Formula  Space group  Case  Theory  Result
Ni2SnTe2  -  two-dimensional structure, bilayer, one layer rotated by 180°, Te directly above Te  r2SCAN+rVV10  vacuum work function 5.0 eV
NbIr3  P63/mmc  -  MVS  theoretical band-gap energy 0.0 eV